Computed values

crystal	system	method	remark	infrared intensity per cell for polarization perpendicular to the surface [km/mol]
OH-terminated α-cristobalite SiO2(101) with 4.9 single Si-OH groups per nm²	band of the skeletal bend at N bonded to two C, Hf and N (mixed with the skeletal bend at Hf bonded to two Cl, two N and two O; 2 modes per cell) at the reacting site after the step O-HfCl3* + Me2NNH2 → O-HfCl2(NHNMe2)* + HCl (earlier: HfCl4 binds at O-H and loses Cl as HCl), 1.6 nm² cell	rev-vdW-DF2	not checked against measurements; the product may have lower forms	13